Simulation summary

r²SCAN on HSE06 geometries run on m-HfO2, C-for-O substitution paired with a Sc-for-Hf substitution (C_O–Sc_Hf), charge +2, spin 1/2, on the O site with 3 Hf at a mean 2.08 Å, about C1 symmetry, nucleus: Hf with 6 O at 2.03 to 2.29 Å and 1 C at 2.44 Å, 2.44 Å from the atom with the most spin finished: local spin population from Voronoi analysis = 0.051 electrons
hybrid DFT (HSE06) run on diamond cubic Si (Fd-3m), Al substitutional paired with an Au substitutional (Al_Si–Au_Si), charge 0, spin 1, about C3v symmetry, nucleus: Si with 3 Si at 2.34 to 2.37 Å and 1 Al at 2.43 Å, 4.05 Å from the atom with the most spin, mean of 3 alike (remark: the ground state is unsure) finished: local spin population from Voronoi analysis = 0.033 electrons, s-orbital spin population in the atom's PAW sphere = 0.002 electrons, p contribution to the site's PAW-sphere spin magnetisation = 0.015 electrons
PBEsol on HSE06 geometries run on zincblende SiC, Ni-for-Si substitution (Ni_Si), 3C polytype, charge -1, spin 3/2, about Td symmetry, nucleus: Si with 4 C at 1.88 to 1.89 Å, 6.16 Å from the atom with the most spin, mean of 12 alike finished: local spin population from Voronoi analysis = 0.003 electrons
hybrid DFT (HSE06) run on zincblende GaAs, Ir-for-Ga substitution (Ir_Ga), charge +1, spin 1/2, about C3v symmetry, nucleus: Ga with 4 As at 2.44 to 2.48 Å, 4.08 Å from the atom with the most spin, mean of 3 alike (remark: sensitive to the k-mesh) finished: local spin population from Voronoi analysis = 0.032 electrons, s-orbital spin population in the atom's PAW sphere = 0.009 electrons, p contribution to the site's PAW-sphere spin magnetisation = 0.020 electrons, Nd↑ − Nd↓ in the atom's PAW sphere = 0.003 electrons
hybrid DFT (HSE06) run on zincblende GaP (F-43m), Cu-for-Ga substitution (Cu_Ga), charge -1, spin 1/2, about C1 symmetry, nucleus: Ga with 4 P at 2.36 to 2.38 Å, 3.75 Å from the atom with the most spin, mean of 2 alike finished: local spin population from Voronoi analysis = 0.017 electrons, s-orbital spin population in the atom's PAW sphere = 0.002 electrons, p contribution to the site's PAW-sphere spin magnetisation = 0.013 electrons, Nd↑ − Nd↓ in the atom's PAW sphere = 0.004 electrons
r²SCAN on HSE06 geometries run on HfZrO4 (Pc), Ti on Hf's site next to Y on Hf's site, polar orthorhombic phase, Hf and Zr in alternate (001) planes, charge 0, spin 1/2, about C1 symmetry, nucleus: Zr with 7 O at 2.03 to 2.25 Å, 3.18 Å from the atom with the most spin (remark: a lower, rearranged state exists) finished: local spin population from Voronoi analysis = -0.005 electrons
DD-PBE0 on HSE06 geometries run on wurtzite GaN (P6_3mc), W at an interstitial site (W_i), charge +1, spin 1/2, about Cs symmetry, nucleus: W with 3 N at 1.81 to 2.16 Å and 4 Ga at 2.34 to 2.71 Å, part of the defect and with the most spin finished: local spin population from Voronoi analysis = 0.615 electrons
PBEsol on HSE06 geometries run on monoclinic ZrO2 (P21/c), La on Zr's site next to Ti on Zr's site, charge 0, spin 1/2, about C1 symmetry, nucleus: Ti with 6 O at 1.85 to 2.14 Å, part of the defect, 2.89 Å from the atom with the most spin (remark: a lower, rearranged state exists) finished: local spin population from Voronoi analysis = -0.009 electrons
r²SCAN on HSE06 geometries run on hexagonal La2O3, Hf-for-La substitution paired with a La vacancy defect (Hf_La–v_La), charge -1, spin 1/2, about C1 symmetry, nucleus: La with 8 O at 2.38 to 2.89 Å, 2.79 Å from the atom with the most spin (remark: this charge is never the stable one; not fully relaxed) finished: local spin population from Voronoi analysis = -0.009 electrons
PBEsol on HSE06 geometries run on beta-Si3N4 (P6_3/m), Hf-for-Si substitution paired with an O-for-N substitution (Hf_Si–O_N), charge 0, spin 1/2, on the N site with 3 Si at a mean 1.73 Å, about Cs symmetry, nucleus: Si with 1 O at 1.70 Å and 3 N at 1.70 to 1.75 Å, 2.96 Å from the atom with the most spin (remark: this charge is never the stable one) finished: local spin population from Voronoi analysis = 0.021 electrons
DD-PBE0 on HSE06 geometries run on rutile SnO2, Pt-for-Sn substitution (Pt_Sn), charge +1, spin 1/2, about D2h symmetry, nucleus: Sn with 6 O at 2.06 to 2.07 Å, 5.87 Å from the atom with the most spin, mean of 4 alike finished: local spin population from Voronoi analysis = 0.000 electrons
PBEsol on HSE06 geometries run on zincblende SiGe, Zn at an interstitial site (Zn_i), an ordered alloy, charge +1, spin 1/2, about Td symmetry, nucleus: Si with 4 Ge at 2.40 Å, 7.22 Å from the atom with the most spin, mean of 4 alike (remark: another electronic state than HSE06's; not a gapped ground state in this method) finished: local spin population from Voronoi analysis = 0.004 electrons
r²SCAN on HSE06 geometries run on 2H-AlN, Sc-for-Al substitution paired with a Ti-for-Al substitution (Sc_Al–Ti_Al), charge 0, spin 1/2, about Cs symmetry, nucleus: Ti with 4 N at 1.96 to 2.04 Å, part of the defect and with the most spin finished: local spin population from Voronoi analysis = 0.789 electrons
hybrid DFT (HSE06) run on Si2N2O (Cmc21), N on O's site next to N on O's site, charge +1, spin 1/2, about Cs symmetry, nucleus: Si with 4 N at 1.69 to 1.84 Å, 1.84 Å from the atom with the most spin, mean of 2 alike finished: local spin population from Voronoi analysis = 0.005 electrons, s-orbital spin population in the atom's PAW sphere = -0.002 electrons, p contribution to the site's PAW-sphere spin magnetisation = -0.004 electrons, Nd↑ − Nd↓ in the atom's PAW sphere = 0.004 electrons
r²SCAN on HSE06 geometries run on α-quartz SiO2 (P3_221), Bi-for-Si substitution (Bi_Si), charge 0, spin 1/2, about C1 symmetry, nucleus: O with 1 Si at 1.62 Å and 1 Bi at 2.11 Å, with the most spin finished: local spin population from Voronoi analysis = 0.291 electrons
PBEsol on HSE06 geometries run on rutile TiO2 (P42/mnm), Ru on Ti's site, charge 0, spin 1, about D2h symmetry, nucleus: Ti with 6 O at 1.91 to 1.99 Å, 3.59 Å from the atom with the most spin, mean of 4 alike finished: local spin population from Voronoi analysis = 0.018 electrons